DFT results

With r2SCAN+U+rVV10, we obtain for monoclinic CsWCl6 (C2/c, monoclinic) a heat of formation of -1.38 eV/atom. Calculations on triclinic KY2CuBr8 (P-1, triclinic) with r2SCAN+rVV10 yield a heat of formation of -1.75 eV/atom. With r²SCAN, we obtain for Ca2BiSbO6 (P21/m) a heat of formation of -2.18 eV/atom. With r²SCAN, we obtain for tetragonal Ru2ZnGa2 (P4/mbm, tetragonal) a heat of formation of -0.27 eV/atom. Calculations on Cr2IrPt (Pmm2) with r²SCAN yield a heat of formation of -0.30 eV/atom. Calculations on triclinic C10H8O4N6 (P-1, triclinic) with r2SCAN+rVV10 yield a heat of formation of -0.12 eV/atom. With r2SCAN+rVV10, we obtain for orthorhombic Cs5TaS4Br2 (Amm2, orthorhombic) a heat of formation of -1.64 eV/atom. With r2SCAN+rVV10, we obtain for C10H6N12O8 (P21/c) a heat of formation of 0.05 eV/atom. With r2SCAN+rVV10, we obtain for monoclinic Ca3CeTh2P6 (C2/m, monoclinic) a heat of formation of -1.59 eV/atom. Calculations on orthorhombic Sc3Hf2Al3 (Immm, orthorhombic) with r²SCAN yield a heat of formation of -0.32 eV/atom. Calculations on La6In2Al (P-62m) with r²SCAN yield a heat of formation of -0.42 eV/atom. With r²SCAN, we obtain for CaZrB4 (P6/mmm) a heat of formation of -0.64 eV/atom.